Simulation summary

| Formula | Symmetry | System | Functional | Remark | Result |
|---|---|---|---|---|---|
| β-gallium oxide | C2/m | Fe–In complex (Fe<sub>Ga</sub>–In<sub>Ga</sub>), charge 0, spin 5/2, on the Ga site with 6 O at a mean 2.00 Å and the Ga site with 6 O at a mean 2.00 Å, about C1 symmetry, nucleus: O with 1 Ga at 1.82 Å, 1 Fe at 1.94 Å and 1 In at 2.10 Å, 1.94 Å from the atom with the most spin | r2SCAN on HSE06 geometries | - | eQV_zz/h at the ¹⁷O nucleus 3.66 MHz; N↑ − N↓ in the atom's Voronoi cell 0.160 electrons |
| Hf<sub>0.5</sub>Zr<sub>0.5</sub>O<sub>2</sub> (Pca2₁) doped with Sn at 6.25% of the cation sublattice | - | uniform cation-plane-crossing switching path through Pbcm (oxygen crosses), (001) film, ε<sub>biax</sub> = +2%, one quasirandom Hf<sub>15</sub>Zr<sub>15</sub>Sn<sub>2</sub>O<sub>64</sub> cell | HSE06 on r2SCAN+rVV10 geometries | not checked against measurements | transition-state energy for polarization switching, relative to the initial polar state 202.8 meV per formula unit |
| gaseous SeEtCl | - | name: chloro(ethyl)selenium | binary-encounter-Bethe (BEB) theory on G0W0 levels//ωB97X-D3(BJ) | not checked against measurements | total ionization cross section at an incident electron energy of 10 eV 0.283 Å²; total ionization cross section at an incident electron energy of 12 eV 0.865 Å²; total ionization cross section at an incident electron energy of 15 eV 2.56 Å²; total ionization cross section at an incident electron energy of 20 eV 5.84 Å²; total ionization cross section at an incident electron energy of 30 eV 10.3 Å²; total ionization cross section at an incident electron energy of 50 eV 13.5 Å² |
| rutile-type TiO<sub>2</sub> with 1 Bi on the Ti sublattice and 1 F on the O sublattice per 16-formula-unit cell | - | space group P1, lowest-energy configuration sampled, fully relaxed at zero pressure, a ≤ b in the parent rutile frame | GGA-PBEsol | not checked against measurements; the rutile cell can't hold a distortion that may lower it; functionals disagree on whether it's polar; the cell is polar, so this may be a frozen ferroelectric's response; undoped rutile TiO2 comes out much too soft; includes local shifts around the defects | ionic polarisation using formal charges 11.1 μC cm⁻² |
| monoclinic HfO2 | P21/c | N on O's site next to S on O's site, charge 0, spin 1/2, on the O site with 4 Hf at a mean 2.20 Å and the O site with 3 Hf at a mean 2.08 Å, about C1 symmetry, nucleus: Hf with 6 O at 2.04 to 2.25 Å and 1 N at 2.33 Å, 2.33 Å from the atom with the most spin | PBEsol on HSE06 geometries | this charge is never the stable one | N↑ − N↓ in the atom's Voronoi cell 0.038 electrons |
| bare W(110) surface | - | C atom (bonded to H and 2 C, and to W of the surface; C-C 1.44 to 1.47 Å, C-surface W 2.19 Å; one of 2 alike) of intact adsorbed benzaldehyde, adsorption density 0.88 nm⁻² | r2SCAN ΔSCF on r2SCAN+rVV10 geometries | not checked against measurements | core-level C 1s binding-energy shift (relative to C bonded to H and 2 C in gaseous benzaldehyde, C-C 1.39 Å, after adding the adsorbate-free surface's work function) -1.94 eV; initial-state part of the C 1s shift (relative to C bonded to H and 2 C in gaseous benzaldehyde, C-C 1.39 Å, after adding the adsorbate-free surface's work function) 0.88 eV; final-state (screening) part of the C 1s shift (relative to C bonded to H and 2 C in gaseous benzaldehyde, C-C 1.39 Å, after adding the adsorbate-free surface's work function) -2.82 eV |
| wurtzite gallium nitride | - | B–Be complex (B<sub>Ga</sub>–Be<sub>i</sub>), charge +2, Cs symmetry, local vibrational mode: the 4th highest of 13, shared by the defect's Be and B | r²SCAN | - | inclination to the c axis of the motion of the beryllium atom in the defect 35 ° |
| antipolar orthorhombic (Pbca) ZrO<sub>2</sub> doped with 6.25 cat.% Ho, charge-compensated by oxygen vacancies on 1.56% of the O sites | - | fully relaxed, single Zr<sub>30</sub>Ho<sub>2</sub>O<sub>63</sub> SQS | HSE06 on r2SCAN+rVV10 geometries | not checked against measurements; 4f levels left out | calculated band gap (counting any defect levels) 4.91 eV |
| Sb_2O≡Ga• centre near the interface of Al<sub>2</sub>O<sub>3</sub> on Ga-terminated GaSb(001) | - | 0.2 Å into the GaSb from interface 1, the upper cation-terminated (001) face of GaSb against Al2O3, total charge 0, reaction: Ga• + H2O → Ga-OH + H | RPBE | one path at one site in one model; more than one step, with one saddle converged; the released atom ends up bonded, not free; the reactants have a lower arrangement; not checked against measurements | forward activation energy 0.41 eV |
| palladium monosilicide (PdSi) | Pnma | free-standing (100) nanofilm (thickness 1.68 nm), 24-atomic-layer slab, both surfaces Si-terminated, unrelaxed spacing of 0.97 Å to the subsurface Pd layer, T = 300 K, transport along [010] | RPBE on rescaled r2SCAN geometries | not checked against measurements | ballistic-limit G/W 8.79 G₀/nm; conductance per unit cross-section in the ballistic limit 0.402 ×10¹⁵ S/m²; bulk-normalized ballistic conductance per area 0.827; electrical conductivity normalized to the bulk value for the same constant relaxation time 0.542 |
| amorphous indium gallium zinc oxide with an atomic ratio of In:Ga:Zn = 4:2:3 | - | O atom (bonded to 2 In and 2 Ga; 3.20 Å from the defect) at an O vacancy with one H 3.4 Å away (charge -1; as H on metal; the missing O was bonded to 1 In, 1 Ga and 2 Zn; the metals nearest to the vacant site are In at 1.4 Å, In at 2.1 Å, In at 2.1 Å, Zn at 3.0 Å and Ga at 3.4 Å) | r²SCAN | not checked against measurements; a learned potential made the glass; metals trap two of the electrons, and in HSE06 such forms are almost never as stable as charge +1; without the cell's charged background, about 0.2 eV higher per unit of positive charge; with the core hole its sign may differ | initial-state chemical shift of the O 1s binding energy from its mean in the defect-free film -0.38 eV; O 1s binding energy shift in the initial-state approximation, relative to the same atom without the defect 0.04 eV |
| an SnS-type monolayer of PbTe | - | in a form with no polar shift, on its own relaxed lattice | LDA | not checked against measurements; it has no polar well | energy relative to the polar phase 0.00 meV per 4-atom cell |
| m-zirconia | - | Ni-for-Zr substitution (Ni<sub>Zr</sub>), charge 0, spin 1, about C1 symmetry, nucleus: Zr with 7 O at 2.05 to 2.28 Å, 3.87 Å from the atom with the most spin | r2SCAN on HSE06 geometries | not checked against measurements; a lower, rearranged state exists | ⁹¹Zr quadrupole coupling constant C<sub>Q</sub> -33.8 MHz |
| MoP | P-6m2 | interstitial Rh | r²SCAN | - | Rh Bader charge -0.91 e; Rh magnetic moment 0 μ_B; trace of the relaxation volume tensor 20.5 Å^3; nearest Rh–P separation 2.12 Å; nearest Rh–Mo separation 2.61 Å |
| the gas-phase protolysis WBr5 + PH3 → W(PH2)Br4 + HBr | - | - | r2SCAN-D4//ωB97X-D3(BJ) | the same calculation in ωB97M-V missed its lab check on activation energies; strong spin-orbit coupling is left out | enthalpy of activation at 298 K (doublet pathway, from separated reactants) 59.1 kJ mol⁻¹ |
| (101)-oriented alpha-cristobalite SiO<sub>2</sub> with 4.9 Q3 Si-OH surface sites per nm² | - | band of the Si-O stretch of OH bonded to Hf and Si (one mode per cell) at the reacting site before the step O-HfCl2(OH)* + H2O → O-HfCl(OH)2* + HCl (earlier: HfCl4 binds at O-H and loses Cl as HCl, then H2O replaces the grafted group's Cl with OH, releasing HCl), cell area 1.6 nm² | r2SCAN+rVV10 | - | ⟨d⟩ of the stretching bonds 1.676 Å; longitudinal interatomic force constant (Cartesian IFC) of the bond 18.8 eV/Å²; relative weight of the specified vibration in the band 71 % |
| one Ne atom on free-standing pristine monolayer InSe | - | - | RPBE-D3(0) on r2SCAN+rVV10 geometries | r2SCAN+rVV10 missed its lab check on the few such cases measured; partly strain, at r2SCAN+rVV10's lattice constant | energy of the penetration transition state with respect to the free gas 2.61 eV; permeation barrier height E(TS) − E(physisorbed) 2.64 eV; energy barrier from the in-pore well to the highest point of the permeation path 1.56 eV |
| nickel disilicide (NiSi<sub>2</sub>) | Fm-3m | W-for-Ni substitution (W<sub>Ni</sub>) | optB86b-vdW on r2SCAN geometries | not checked against measurements | W impurity formation energy, referenced to bulk W and bulk Ni 2.12 eV |
| polar orthorhombic Hf<sub>0.5</sub>Zr<sub>0.5</sub>O<sub>2</sub> (space group Pca2_1) with 6.25% of the cations replaced by Y and 6.25% by Ta | - | (001) film, biaxial strain ε = +2%, one Hf<sub>14</sub>Zr<sub>14</sub>Y<sub>2</sub>Ta<sub>2</sub>O<sub>64</sub> quasirandom cell, lowest-lying unconstrained +P to −P path found, 32 f.u. | r2SCAN+rVV10 | not checked against measurements; the path passes a structure below both polar states; its saddle is one of uniform reversal | transition-state energy for polarization switching, relative to the initial polar state 10.7 meV per formula unit |
| IGZO (InGaZnO<sub>4</sub>) | - | knocked-on oxygen atom, layered Ga/Zn-ordered structure (b < a < c), PKA bonded to 3 In and 1 Zn, 182-atom supercell at 0 K, recoil about 3° off [-100], 30° from aiming at a bonded neighbour, passing 1.1 Å from the In atom 1.9 Å ahead | r2SCAN molecular dynamics | this method missed its lab check in oxides; may be off, as a trajectory didn't conserve energy well; the damage is inferred, as a replacement chain ran right across the periodic cell; may depend on the k-points and the cell's size; from the kinematics of one head-on collision with a free atom | minimum xenon ion kinetic energy to reach the recoil threshold for any stable defect 42.3 eV; minimum incident electron energy to transfer the threshold displacement energy (any surviving defect) 108 keV |
| a 6-atom Bi cluster on hydroxylated α-Al2O3(0001), with 15.3 bridging OH per nm² | - | lowest heaped or upright form | r2SCAN+rVV10 | - | minimum intra-cluster Bi-Bi bond length 3.00 Å; d<sub>min</sub> to surface H 2.97 Å; Σq_Bader over the cluster atoms 0.10 e; net Hirshfeld spin moment of the cluster 0.0 μ_B; cluster/support interaction energy with the isolated cluster kept at its adsorbed geometry (positive for attraction) 1.03 eV |
| formerly bare c-TaN(100) after exchanging 7.8 N per nm² for F at 3 F per N | - | removal of one surface atom as TaF5(g), 0.77 nm² surface cell | RPBE//r2SCAN+rVV10 | not checked against measurements; a rebuilt layer, which a real surface needn't reach; an upper bound; r2SCAN+rVV10's magnetism here may be an artefact; the slab may be too thin; the starting surface has a lower form | energy of removal at the most favourable site found, using surface ligands where any are needed 2.88 eV |
| second intermediate for oxidative attack of aqueous H<sub>2</sub>O<sub>2</sub> on the Ge-Si bond of the SiGe model cluster Ge(OH)F<sub>2</sub>-SiH<sub>3</sub> | - | 3 further explicit waters, etchant at 1 mol/L, multistep oxidation; at this point: with the bond broken and nothing in its place | B3LYP-D4/C-PCM | - | internuclear distance of the scissile Ge–Si bond to the leaving group 4.532 Å |
| the reaction AlI* + H* → Al* + HI* on Al-terminated D023-ZrAl3(110) | - | - | RPBE//rev-vdW-DF2 | this method puts whole depositions too far uphill | reaction energy at infinite separation of the adsorbed species 1.45 eV |
| thermal atomic layer deposition of CoSi from Co(CO)<sub>3</sub>(NO) followed by SiH<sub>4</sub> on the mixed Co/Si-terminated CoSi(100) surface | - | doses: 10 Pa for 2 s then 100 Pa for 10 s, with 5 s purges | a mean-field microkinetic model on r2SCAN+rVV10//rev-vdW-DF2 (worse than guessing on published processes) | this model missed its lab check; growth from the precursor alone may be false; the model has no sink for the precursor's carbon, so any that stays limits growth; saturation is unsure, as dense layers rebuild the surface; the slab's lower magnetic state isn't used; unlimited, CVD-like growth from an endless supply of gas, off the film's composition, with solid SiO2 favoured; the amount may depend on the film's assumed reach; the precursor alone deposits more if its residues can form a compound | net Co GPC at 400 °C 32 atoms/nm²; net Si GPC at 400 °C 65 atoms/nm² |
| Y<sub>2</sub>O<sub>3</sub> (amorphous) | - | reaction Y-O + NH3 → Y-NH2 + H-O of one molecule with one Y-O bond, for cleavage of one 2.19 Å bond selected for a low transition-state energy, where the attacked Y has 6 O neighbors and the departing O has 3 Y neighbors, with angles of 113° and 124° to the bond at that O | rev-vdW-DF2 on r2SCAN+rVV10 geometries | the same calculation in r2SCAN+rVV10 missed its lab check on reaction energies; a learned potential made the glass; other bonds change too; the search is unsure in glasses with a metal; the attacked bond doesn't fully break; includes a lasting rearrangement of the glass | product-state energy with the free molecule plus empty glass as the zero of energy (negative = more stable) -0.21 eV |
| W substituting for Ga near the a-SiO<sub>2</sub>/a-InGaZnO<sub>4</sub> interface | - | distance from interface 1 into the amorphous InGaZnO<sub>4</sub>: 0.3 Å | r²SCAN | one site in one model; one charge is only metastable; the glass itself may hold the carrier | E(+2/+1) − E<sub>V</sub>, with E<sub>V</sub> of amorphous InGaZnO<sub>4</sub> 1.79 eV |
| clean copper (100) surface | - | ordered monolayer of the thiol C6H5F9S (R-SH → RS* + ½ H2, R = 1H,1H,2H,2H-perfluorohexyl), 3.16 molecules/nm², 1 per cell | rev-vdW-DF2 | this kind of calculation missed its lab check; without the metal adatoms that real thiolates bind | d<sub>SAM</sub> (top uncoated-surface atom to top adsorbate atom, excl. H) 8.3 Å |
| Si<sub>3</sub>H<sub>8</sub>* dissociation to SiH<sub>3</sub>SiHSiH<sub>3</sub>* + H* over F-precovered (15.4 nm⁻²), Si-terminated C54-TiSi<sub>2</sub>(111) | - | surface cell area 1.36 nm² | harmonic transition-state theory on rev-vdW-DF2 | this method missed its lab check on clean surfaces' barriers; the layer has a lower arrangement that the search missed; the surface itself rearranges; counts from the reactant's rearranged layer; the top may be too high, as its layer is in a higher form than the reactant's; may include a further rebuilding of the surface | log10 of the unblocked reaction probability per gas-surface encounter at 300 °C (no blocking by the layer) -23.3 |
| HfSiO<sub>4</sub> (amorphous) | - | reaction Si-O + H2S → Si-SH + H-O of one molecule with one Si-O bond, at a single 1.61 Å bond chosen to give a low transition state and a low product, with the attacked Si bonded to 4 O and the departing O bonded to 1 Si and 1 Hf at 137° to the bond | rev-vdW-DF2 on r2SCAN+rVV10 geometries | barely checked against measurements; a learned potential made the glass; other bonds change too; probably about 0.2 eV too low, to judge by coupled cluster on molecules; the search is unsure in glasses with a metal; the highest of 2 saddles; includes the molecule's move from another atom, where it may react more easily; the attacked bond doesn't fully break; a higher saddle may lie on the way | barrier height from the molecule's lowest-energy configuration adjacent to the bond 0.57 eV |
| the first transition state in the aqueous cleavage of the Si-N bond of Si(OSiH3)2(NH2)-NHSiH3 (a cluster model of silicon oxynitride) by HO2⁻ (keeping its O-O bond) | - | 3 further explicit waters, etchant at 1 mol/L, associative path; at this point: Si-O forms | B3LYP-D4/C-PCM | the vibrations don't confirm a saddle | internuclear distance of the scissile Si–N bond to the leaving group 1.705 Å; abs(ν<sub>imag</sub>) 28 cm⁻¹; Si-O distance (forming bond) 2.820 Å; entering group–reaction centre–leaving group angle 75 ° |
| a free-standing (101) film of 6 cation layers cut from anatase (I41/amd) TiO2 | - | 2×1 cell, bare, doped with 1 N for O and 1 F for O per 39 Å² cell, dopants in the outermost cation layer | r2SCAN+rVV10 | not checked against measurements | smallest N-to-F distance r<sub>min</sub> 2.53 Å; average bond vector change in regions remote from the dopants 0.01 Å |